formula  symmetry  method  calculated lowest direct bandgap [eV]
RbCoMn2O6  P-31m  r2SCAN+U  2.71